Calculated properties

vdW-DF-C09 predicts that Sr2In4O7N [Pma2] (middle pair) (remark: doubtful: it includes the strain energy of another functional's geometry) has a defect–defect interaction energy (negative if attractive) of -0.029 eV.

HISS predicts that AlIn8As9 [Cm] (middle pair) (remark: doubtful: it includes the strain energy of another functional's geometry) has a defect–defect interaction energy (negative if attractive) of -0.050 eV.

HISS gives Cs6Li9S2Br13 [Cm] (close dopant pair) (remark: doubtful: it includes the strain energy of another functional's geometry) a defect–defect interaction energy (negative if attractive) of -2.165 eV.

GFN1-xTB (tight binding) predicts that In8PCAs6 [Amm2] (distant dopant pair) has a defect–defect interaction energy (negative if attractive) of 0.131 eV.

HSEsol gives Yb9Si13Ge2 [R3] (distant dopant pair) (remark: doubtful: it includes the strain energy of another functional's geometry) a defect–defect interaction energy (negative if attractive) of -0.001 eV.

HSE06 hybrid DFT predicts that Y2NiPd7P4 [C2/m] (far pair) (remark: doubtful: it includes the strain energy of another functional's geometry) has a defect–defect interaction energy (negative if attractive) of -0.084 eV.

DFT (PBEsol) gives W9Tl2Si16 [P1] (distant dopant pair) (remark: doubtful) a defect–defect interaction energy (negative if attractive) of -0.322 eV.

HSE06 hybrid DFT predicts that AlPt13Pd2 [P4/mmm] (distant dopant pair) (remark: doubtful: it includes the strain energy of another functional's geometry) has a defect–defect interaction energy (negative if attractive) of 0.433 eV.